Simulation summary

interstitial O in amorphous InGaZnO4 of low density (5.24 g/cm³), at a site where it rests at charge 0 as a peroxide ion, with O bonded to In at 2.15 Å, In at 2.43 Å, and O bonded to In at 2.15 Å, In at 2.23 Å, Fermi level at the conduction band minimum, against ½O2 by HSE06 (remark: a learned potential made the glass; not checked against measurements, and a related check on crystals missed; a single hole may be bound too weakly; one site in one model; includes a lasting rearrangement of the glass) → charged-state formation energy (q = -1) 0.19 eV
adsorbed BOH on Ru(0001) by r²SCAN+rVV10//rev-vdW-DF2 (remark: the same calculation in rev-vdW-DF2 missed its lab check) → formation energy relative to BH3(g), H2O(g) and H2(g) -2.83 eV
SiCl on the (110) surface of molybdenum precovered with 14.3 silicon atoms per nm², supercell area of 1.12 nm² by RPBE//rev-vdW-DF2 (remark: the same calculation in rev-vdW-DF2 missed its lab check on clean surfaces) → formation energy relative to SiH4(g), HCl(g) and H2(g) -0.78 eV